Computed values

Crystal  Method  Remark  Thermochemical threshold energy at 0 K [eV]
gas-phase ion-pair formation e⁻ + GaMe(SMe) → Ga(SMe)⁺ + CH3⁻ + e⁻  ωB97M-V//ωB97X-D3(BJ)  not checked against measurements  9.33